Formula	Symmetry	Case	Theory	Remark	Result
amorphous InGaZnO4 with 6.9 OH/nm²	-	band of the antisymmetric deformation of CH3 bonded to C (mixed with the scissor of CH2 bonded to C and N; 4 modes per cell) at the reacting site before the step O-SiH2(NEt2)* + H2O → O-SiH2(OH)* + HNEt2 (earlier: SiH2(NEt2)2 binds at O-H and loses NEt2 as HNEt2), cell area 1.2 nm²	r²SCAN+rVV10	such values missed their lab check in r2SCAN+rVV10; one small patch, and a learned potential made the glass	harmonic freq. (intensity-weighted avg.) 1476 cm^-1; harmonic band position after H → D exchange 1064 cm^-1
hydroxylated monoclinic HfO2(001), with 7.6 bridging OH per nm²	-	band of the antisymmetric Hf-O stretch of O bonded to three Hf (mixed with the skeletal bend at Hf bonded to Cl and four O; Hf-O stretch of O bonded to two Hf; the 2nd highest in wavenumber of 3 such; one mode per cell) at the reacting site after the step O-H* + (O)2HfCl2* → (O)3HfCl* + HCl (earlier: HfCl4 binds at O-H and loses Cl as HCl, then the grafted group loses Cl as HCl to another O-H; one surface proton had also moved), 1.1 nm² cell	rev-vdW-DF2	the product may have lower forms	mean length of the bonds involved in the stretch 2.097 Å
CaF2	Fm-3m	vacancy-vacancy pair (Va(F)–Va(F)), lowest formation energy configuration for each q	DD-r²SCAN	not checked against measurements	relaxation volume in charge state 0 2.9 Å^3; min. slope of formation energy vs. (001) biaxial tensile strain across orientational variants of the defect, charge 0 -46 meV/%; largest (most positive or least negative) strain derivative of the formation energy among defect orientations, (001) biaxial tension, q = 0 -14 meV/%; strain derivative of the defect formation energy for uniaxial stress along [110] (tensile strain positive), charge state 0, minimum over defect orientations -22 meV/%; maximum ∂E_form/∂ε over orientations, uniaxial tension along [110] with lateral relaxation, charge state 0 -4 meV/%
AlN	-	tantalum atom occupying an aluminum lattice site, charge -1, spin 3/2, about Cs symmetry, nucleus: N with 3 Al at 1.82 to 1.86 Å and 1 Ta at 2.08 Å, 2.08 Å from the atom with the most spin, mean of 2 alike	DD-PBE0 on HSE06 geometries	sensitive to the k-mesh; the sign means little, as η is near 1	¹⁴N NQCC 0.20 MHz
YAG (Y3Al5O12)	Ia-3d	palladium atom occupying an aluminum lattice site, Wyckoff 16a site with 6 O neighbours, mean distance 1.92 Å, chemical potentials set to the elemental phases	rev-vdW-DF2 with HSE06 band edges	not checked against measurements	defect formation energy at mid-gap 8.02 eV; favoured charge state with the Fermi energy at the middle of the band gap 1 e
α-quartz SiO2	P3221	C on O's site next to interstitial K, net spin 2 μB at charge +1 and 1 μB at charge 0, in a metastable form at charge 0	HISS	-	total mass-weighted distortion ΔQ (+1/0) 2.98 amu^½ Å; peak atomic displacement for the +1/0 charge-state pair 0.24 Å
amorphous phase of In-Ga-Zn-O with 2:1:1 cation stoichiometry	-	O atom (neighbours Ga at 1.84 Å (which has 4 O), Ga at 1.90 Å (4 O), In at 2.14 Å (5 O); 2.1 Å from the defect) at an O vacancy (charge +2; the missing O was bonded to 1 In, 2 Ga and 1 Zn; nearest metals In at 1.9 Å, Ga at 2.2 Å, Zn at 2.2 Å, Ga at 2.3 Å and Zn at 2.9 Å)	LAK on r²SCAN geometries	such values missed their lab check; a learned potential made the glass	¹⁷O quadrupolar coupling constant C_Q 3.48 MHz; EFG asymmetry parameter η 0.54
Ir(111), with a quarter layer of O in fcc hollows (2×2)	-	C atom (bonded to 3 C and Ir) of intact adsorbed (1,5-cyclooctadiene)(ethylcyclopentadienyl)iridium, coverage 0.98 per nm²	PBEsol ΔSCF on r²SCAN+rVV10 geometries	its lab check passed, but had no case like this	C 1s BE (vs. EF, one-point calibration to experiment) 285.14 eV
GaN(10-10) with 1 ML NH2 atop surface Ga and 1 ML H atop surface N (one per site)	-	gain peak (mostly the symmetric N-H stretch of weakly hydrogen-bonded NH2 bonded to Ga and Hf) in the infrared difference spectrum (after less before, reacting groups only, field normal to the surface, 20 cm-1 line width) of the step N-H* + HfCl4 → N-HfCl3* + HCl, cell area 1.0 nm²	r²SCAN+rVV10	the product may have lower forms	harmonic frequency ω 3395 cm^-1
non-crystalline Ga-Zn oxide of metal composition Ga:Zn = 1:1	-	Ga atom (bonded to 4 O at 1.84 to 1.87 Å) (the lower in coupling of 2 such), defect-free, melt-quenched sample 7	HSE06 on r²SCAN geometries	such values missed their lab check; a learned potential made the glass	C_Q(⁷¹Ga) 7.8 MHz
non-crystalline Ga-Zn oxide of metal composition Ga:Zn = 2:1	-	O atom (bonded to 1 Ga and 2 Zn; 3.45 Å from the defect) at an O vacancy (charge +2; the missing O was bonded to 2 Ga and 1 Zn; nearest metals Zn at 2.6 Å, Zn at 3.0 Å, Ga at 3.1 Å, Ga at 3.2 Å and Ga at 3.6 Å)	DFT (r2SCAN)	such values missed their lab check; a learned potential made the glass	¹⁷O quadrupolar coupling constant C_Q 4.92 MHz; EFG asymmetry parameter η 0.63
4H-SiC(000-1) (top C atoms each bonded to one H) after replacing 1.0 H/nm² with Cl	-	0.98 nm² surface cell	r²SCAN+rVV10	from a provisional projection; on the hexagonally stacked one of this polytype's two terraces	bond-averaged Cl-C ICOHP for added Cl atoms with C coordination number 1 -6.92 eV; ICOBI bond index of the Cl–C bonds, averaged over added Cl with C coordination number 1 0.91
TS1 of aqueous Si-N scission by HF2⁻ (silicon nitride modeled as the cluster SiF3-NHSiH3)	-	6 further explicit waters, etchant at 1 mol/L, associative path; at this point: Si-O forms	B3LYP-D4/C-PCM	the vibrations don't confirm a saddle	Si–N(leaving group) distance 1.663 Å; magnitude of the imaginary vibrational frequency 18 cm^-1; bond-forming Si–O distance 3.370 Å; angle between the incoming and leaving groups at the reaction center 75 degrees
LaF3(0001) facet	-	ligand transfer F* + SiHCl(CH3)2 → H* + SiFCl(CH3)2, which hands H to a top La atom (originally bonded to 9 F), 1.33 nm² surface cell	rev-vdW-DF2//r²SCAN+rVV10	not checked against measurements; a ligand lies under the surface in that form	energy of reaction from isolated reactants to desorbed products, with the surface in its most stable structure found 0.78 eV
CuAl2	I4/mcm	free-standing 3.11 nm thick (110) film, 29 atomic layers, both faces Al-terminated and cut 1.35 Å above the next Al layer, with 4.9 H atoms/nm² adsorbed in an ordered layer on the top face	PBEsol on rescaled r²SCAN geometries	not checked against measurements	adsorption energy per H atom relative to ½ H2 (negative = bound, no ZPE) -0.37 eV
H/Si0.5Ge0.5(100)-p(2×2) (buckled dimers) at 4.9 H nm⁻², from the clean surface	-	1.23 nm² surface cell	rev-vdW-DF2//r²SCAN+rVV10	one random arrangement of the alloy; r2SCAN+rVV10 missed its lab check on level shifts	vacuum-level shift ΔE_vac from the unmodified surface, with the slab-interior potential as reference -0.13 eV
O vacancy with added F near the interface of Al-doped HfO2/SiO2 on Si(001)	-	0.5 Å into the amorphous SiO2 from interface 2, the first interface of SiO2 with HfO2	DFT (r2SCAN)	one site in one model; the passivant doesn't stay bonded at the defect; not checked against measurements	energy required to remove F as a free atom with EF at the center of the Si bandgap 5.46 eV; binding energy referenced to a single F atom in vacuum (n-type limit with EF at the Si CBM, positive for exothermic binding) 5.84 eV
amorphous Ga-Zn oxide (Ga:Zn = 1:5)	-	Zn atom (bonded to 4 O; 3.76 Å from the defect) at an O vacancy holding one H (charge +1; as H on metal; the missing O was bonded to 4 Zn; nearest metals Zn at 1.6 Å, Zn at 2.0 Å, Zn at 2.1 Å, Zn at 2.9 Å and Zn at 3.5 Å)	HSE06 on r²SCAN geometries	such values missed their lab check; a learned potential made the glass; the sign means little, as η is near 1	⁶⁷Zn NMR quadrupolar coupling parameter C_Q -24.1 MHz
amorphous phase of In-Ga-Zn-O with 2:1:2 cation stoichiometry	-	O atom (bonded to 1 In and 2 Ga; 2.70 Å from the defect) at an O vacancy (charge 0; the missing O was bonded to 2 Ga and 1 Zn; nearest metals Ga at 1.3 Å, Zn at 1.9 Å, Ga at 2.7 Å, Zn at 2.8 Å and In at 3.4 Å)	DFT (r2SCAN)	such values missed their lab check; a learned potential made the glass; includes a lasting rearrangement of the glass	¹⁷O quadrupolar coupling constant C_Q 5.82 MHz; EFG asymmetry parameter η 0.63
amorphous Ga-Zn oxide (Ga:Zn = 5:1)	-	Zn atom (bonded to 4 O; 2.62 Å from the defect) at interstitial H (charge -1; as a hydroxyl; nearest metals Ga at 2.5 Å, Zn at 2.6 Å, Ga at 2.7 Å, Zn at 2.8 Å and Ga at 3.0 Å)	LAK on r²SCAN geometries	such values missed their lab check; a learned potential made the glass; metals trap two of the electrons	⁶⁷Zn NMR quadrupolar coupling parameter C_Q -15.8 MHz
gaseous SbCl2(NEt2)⁺	-	doublet, cation of: dichloro(diethylamido)antimony	ωB97X-D3(BJ)	the ion is at best metastable	vibrational zero-point energy 3.853 eV
gallium substituting for hafnium near the interface of amorphous HfO2 on amorphous InGaZnO4	-	a-HfO2 side, 5.9 Å from interface 2, site with 7 O nearest neighbors	hybrid DFT (HSE06)	one site in one model; shallow levels aren't counted	stable charge state at the VBM of amorphous InGaZnO4 1 e; stable charge state at the CBM of amorphous InGaZnO4 -1 e
shorted parallel-plate capacitor made of (0001)-oriented WZ Ga0.67Sc0.33N and (111)-oriented, nitrogen-terminated ZrN electrodes	-	8-cation-layer monodomain film, minority cations ordered in zigzag chains, sharp interfaces, NaCl-type ZrN electrodes strained to the film lattice, layer index increasing in the direction of the polarization	r²SCAN+rVV10	not checked against measurements; an electrode reconstructed	polar cation–anion off-centring along the film normal in cation layer 7 0.53 Å; polar cation–anion off-centring along the film normal in cation layer 8 0.54 Å
diffusion of the interstitial H along the coincidence interface of Si-terminated CoSi2(111) with Ta-terminated WC-type TaN(0001)	-	matched at 7:12 surface cells, rotated by 10.9°, TaN strained by -2.2% and -2.2%	RPBE	the same calculation in r2SCAN missed its lab check; an idealized interface	segregation energy relative to the same defect in bulk CoSi2 (negative = favourable) -1.19 eV
[Pt(CH2N5)2(H2O)2] in water	-	square planar, singlet, ligand bound by 2 ring N; ligand, in any protonation state: 5-aminotetrazolate	ωB97M-V/SMD//B3LYP-D4 with 12 explicit outer waters	-	total outer-water charge (IAO) -0.01 e
tetragonal P4mm BaTiO3 (001) grown on a SrO-terminated SrRuO3(001) bottom electrode and capped with an Ag(001) top electrode, in short circuit	-	17 cation planes thick, ending in TiO2, cubic perovskite SrRuO3 and fcc Ag strained to fit the film, abrupt single-domain model, polarized away from the top interface, reached by spontaneous reversal from the opposite polarity, planes counted from the interface that the polarization points away from	r²SCAN+rVV10	not checked against measurements	mean net Bader charge on the cations of cation layer 1 2.21 e; mean net Bader charge on the cations of cation layer 2 1.57 e; mean net Bader charge on the cations of cation layer 3 2.28 e; mean net Bader charge on the cations of cation layer 4 1.56 e; mean net Bader charge on the cations of cation layer 5 2.29 e; mean net Bader charge on the cations of cation layer 6 1.56 e
gaseous Mo(NH2NH)Cp2Cl	-	-	ωB97M-V//ωB97X-D3(BJ)	-	GS spin multiplicity 1
W on Ga's site near the interface of amorphous Al2O3 on β-Ga2O3(-201)	-	2.3 Å deep, β-Ga2O3 side of interface 1	DFT (r2SCAN)	one site in one model; one charge is only metastable	(+1/0) CTL referenced to the VBM of β-Ga2O3 3.28 eV
amorphous SiOₓ with x = 1.5 (modelled as Si44O66)	-	reaction Si-O + NH3 → Si-NH2 + H-O of one molecule with one Si-O bond, at one 1.61 Å bond picked as typical, with the attacked Si bonded to 4 O, and the leaving O to 2 Si at an angle of 165° to the bond	transition-state theory on r²SCAN+rVV10	not checked against measurements; the glass is a bond-switching model; other bonds change too; may be several orders of magnitude too high; includes the molecule's move from another atom, where it may react more easily; no tunnelling or back reaction	log10 rate coefficient (s⁻¹, molecule already at the bond, 25 °C) -30.1
bare Ge(100), with buckled dimers (p(2×2))	-	C atom (bonded to 3 H and C; one of 3 alike) of intact adsorbed GaEt3, coverage 0.78 per nm²	r²SCAN ΔSCF on r²SCAN+rVV10 geometries	not checked against measurements; at best metastable, as a reacted form is lower	C 1s core-level shift (CLS) referenced to the C atom with 3 H and one C as neighbors in an isolated GaEt3 molecule -1.40 eV; initial-state part of the C 1s shift (relative to C bonded to 3 H and C in gaseous GaEt3) 0.29 eV; screening contribution to the C 1s CLS vs. C bonded to 3 H and C in gas-phase triethylgallium -1.69 eV
MgO	-	manganese atom occupying a magnesium lattice site, charge +1, spin 2, about D4h symmetry, nucleus: Mg with 6 O at 2.07 to 2.11 Å, 4.24 Å from the atom with the most spin, mean of 2 alike	PBEsol on HSE06 geometries	-	²⁵Mg nuclear quadrupole coupling constant -1.73 MHz; Voronoi spin population of the atom 0.007 electrons
wurtzite ZnO with Na on 16.7% of the cation sites and Y on 16.7% of the cation sites	-	stress-free, one quasi-random Zn32Na8Y8O48 cell	hybrid DFT (HSE06)	not checked against measurements	piezoelectrically stiffened longitudinal sound velocity along the c axis 5.50 km/s